Simulation summary

Calculations on ordered GaSb0.2As0.8 (space group #119) with AM05 yield an enthalpy of formation of -0.3 eV/atom.
With PBEsol, we obtain for LaLiOSe (space group #129) an enthalpy of formation of -2.5 eV/atom.
Calculations on Ti4C3 (space group #12) with r2SCAN yield an enthalpy of formation of -0.9 eV/atom.
With r2SCAN, we obtain for Ti3NbAl2N2 (space group #156) an enthalpy of formation of -1.2 eV/atom.
With SevenNet-l3i5 (machine-learned potential), we obtain for Hf2ZrTiN4 (space group #47) an enthalpy of formation of -1.7 eV/atom.
With PBEsol, we obtain for CaFeOS (space group #4) an enthalpy of formation of -1.6 eV/atom.
Calculations on TiPH (space group #216) with RPA@r²SCAN yield an enthalpy of formation of -0.1 eV/atom.
With TPSS, we obtain for HfZr4VN6 (space group #156) (remark: not the ground state; doubtful: it includes the strain energy of another functional's geometry) an enthalpy of formation of -1.7 eV/atom.
With HSE06, we obtain for Ca3MgO (space group #221) (remark: doubtful: it includes the strain energy of another functional's geometry) an enthalpy of formation of -1.1 eV/atom.
Calculations on Ta3W3Li4 (space group #38) with LDA yield an enthalpy of formation of 0.5 eV/atom.
Calculations on Bi2InO4F (space group C2/m) with r²SCAN+D3(BJ) yield an enthalpy of formation of -1.7 eV/atom.
With PBEsol, we obtain for ordered RbI0.5Cl0.5 (space group #38) an enthalpy of formation of -1.8 eV/atom.